Simulation summary

According to DD-PBE0 on HSE06 geometries, W on Hf's site next to interstitial H in HfZrO4 in Pc (polar orthorhombic phase, Hf and Zr in alternate (001) planes, charge 0, spin 1/2, about C1 symmetry, nucleus: W with 1 H at 1.65 Å and 7 O at 2.05 to 2.22 Å, part of the defect and with the most spin) (remark: transition-metal guests' couplings missed their lab check; the orbital term is left out, and may be large; the isotropic part lacks core polarization) has an anisotropic ¹⁸³W hyperfine coupling constant b (A∥ = a + 2b) of -34.7 MHz.
According to PBEsol on HSE06 geometries, a W–vacancy defect pair (W_{Hf}–V_{O}) in monoclinic hafnium oxide in P2₁/c (charge +1, spin 1/2, on the O site with 4 Hf at a mean 2.20 Å, about C1 symmetry, nucleus: W with 6 O at 1.94 to 2.21 Å, part of the defect and with the most spin) (remark: transition-metal guests' couplings missed their lab check; the orbital term is left out, and may be large; the isotropic part lacks core polarization) has an anisotropic ¹⁸³W hyperfine coupling constant b (A∥ = a + 2b) of -30.7 MHz.
At the DD-PBE0 on HSE06 geometries level, W on Ge's site in diamond-cubic Ge in Fd-3m (at the measured lattice, charge 0, spin 1, about Td symmetry, nucleus: W with 4 Ge at 2.48 Å, part of the defect and with the most spin) (remark: transition-metal guests' couplings missed their lab check; the orbital term is left out, and may be large; the isotropic part lacks core polarization) shows an anisotropic ¹⁸³W hyperfine coupling constant b (A∥ = a + 2b) of 0.00 MHz.